DFT results

With rev-vdW-DF2//r2SCAN+rVV10, we obtain for the reaction O-H* + SiH2(NEt2)2 → O-SiH2(NEt2)* + HNEt2 (first ligand exchange) on hydroxylated m-HfO$_{2}$ ((-111)) with surface densities of 2.3 terminal OH, 2.3 bridging OH and 2.3 H$_{2}$O per nm² (surface cell area 1.31 nm²) (remark: not checked against measurements) an adsorption energy before reaction (negative if bound) of -0.89 eV and a reaction energy (from the separated reactants to the separated products, at the best site found) of -1.00 eV.

Calculations on the etch step (*O)2SiF2 + HF(g) → (*O)SiF3 + *OH (HF breaking the Si-O back bond, with a neighbouring group of the surface as the proton's relay; once the site has reacted with 1 HF) on (101) α-cristobalite SiO$_{2}$ bearing 4.9 NH$_{2}$ groups per nm² (1.63 nm² supercell) with HSE06-D3(BJ)//r2SCAN+rVV10 (remark: not checked against measurements; the surface is metastable, as it has a lower form) yield an adsorption energy before reaction (negative if bound) of -0.61 eV and a reaction energy (from the separated reactants to the product) of -0.40 eV.

With r2SCAN+rVV10, we obtain for the reaction N-SiHCl2* + NH2 → N-SiCl2* + NH3 (hydrogen abstraction by a radical; following N-H* + SiHCl3 → N-SiHCl2* + HCl; the grafted Si is bonded to one NH of the surface) on β-phase Si$_{3}$N$_{4}$(0001) at coverages of 6.0 NH$_{2}$ nm⁻² and 6.0 NH nm⁻² (1.50 nm² surface cell) (remark: not checked against measurements; no other adsorption site was searched) an adsorption energy before reaction (negative if bound) of -0.24 eV.

With rev-vdW-DF2//r2SCAN+rVV10, we obtain for the etch step (*Si)(*SiH)2SiF + H2O2(g) → (*Si)(*SiH)SiF(OH) + *SiH(OH) (H2O2 breaking the Si-Si chain bond) on H-terminated Si(110) (one H per surface Si atom) (1.25 nm² supercell) (remark: not checked against measurements) an adsorption energy before reaction (negative if bound) of -0.26 eV and a reaction energy (from the separated reactants to the product) of -3.91 eV.

Calculations on the reaction Ta(NMe2)5 → Ta(NMe2)4* + NMe2* (dissociative adsorption) on clean Ge(100)-p(2×2) with buckled dimers (surface cell area 1.28 nm²) with RPBE//r2SCAN+rVV10 (remark: not checked against measurements) yield an adsorption energy before reaction (negative if bound) of 0.97 eV, a reaction energy (from the separated reactants to the product) of 0.43 eV and a reaction energy (from the separated reactants to the product, at the best site found) of 0.67 eV.

Calculations on the reaction O-H* + Ta(NMe2)5 → O-Ta(NMe2)4* + HNMe2 (first ligand exchange) on hydroxylated m-ZrO$_{2}$ ((-111)) with surface densities of 2.3 terminal OH, 2.3 bridging OH and 2.3 H$_{2}$O per nm² (surface cell area 1.33 nm²) with r2SCAN+rVV10 (remark: not checked against measurements) yield an adsorption energy before reaction (negative if bound) of -0.97 eV, a reaction energy (from the separated reactants to the separated products) of -0.64 eV, a reaction energy (from the separated reactants to the separated products, at the best site found) of -1.57 eV, a reaction energy (from the separated reactants to the adsorbed products, before desorption) of -1.37 eV and a desorption energy of the gaseous product of 0.73 eV.